Y2In2GaN5 (R-3m), -1.5% biaxial strain in the (10-10) plane
functional: CHGNet 0.3.0 (machine-learned potential)
volume: 13 Å³ per atom

trigonal ScCu2GaO4 (P-3m1, no. 164), +1.5% biaxial strain in the (0001) plane
functional: DFT (PBEsol)
remark: without LO-TO splitting
highest zone-center phonon frequency: 740 cm⁻¹

orthorhombic KRb3Pd2H4 (Amm2, no. 38), -0.8% uniaxial strain along [010]
functional: DFT (PBEsol)
remark: without LO-TO splitting
highest zone-center phonon frequency: 1700 cm⁻¹

tetragonal W3NbGeSi7 (P4mm, no. 99)
functional: PET-MAD-S 1.6 (machine-learned potential)
shear modulus (Hill average): 161.1 GPa
Young's modulus (Hill average): 375.7 GPa
elastic constant C11: 331.7 GPa
elastic constant C12: 108.0 GPa
elastic constant C13: 93.44 GPa
elastic constant C33: 447.2 GPa

trigonal CsRb2At3 (P-3m1, no. 164), +0.5% biaxial strain in the (0001) plane
functional: DFT (PBEsol)
remark: without LO-TO splitting
highest zone-center phonon frequency: 80 cm⁻¹

orthorhombic MgScInS4 (Imma, no. 74)
functional: PET-OMAD-S (machine-learned potential)
bulk modulus: 72 GPa

monoclinic AcLaTl2Se3S (Pm, no. 6)
functional: optB86b-vdW
remark: doubtful: it includes the strain energy of another functional's geometry
energy of mixing from AcLaTl2Se4 and AcLaTl2S4 in the P2/m structure: 4.161 meV/atom

monoclinic Rb2PdCd2Cl8 (C2/m, no. 12)
functional: optB86b-vdW
remark: doubtful
hole mass (harmonic mean over directions): 3.592 m_e